Compound  Space group  Case  Method  Remark  ω_max(Γ) [cm⁻¹]
MgCd2HgSe4  I-42m  -1.2% isotropic strain within the (001) plane  r²SCAN  without LO-TO splitting  289